Calculated properties

When Pr3Zn11 [Immm] is calculated with DFT-r2SCAN, the a-axis resistivity at 300 K is 44 μΩ·cm, the 300 K resistivity in the b direction is 110 μΩ·cm and the resistivity ρ_c at T = 300 K is 77 μΩ·cm.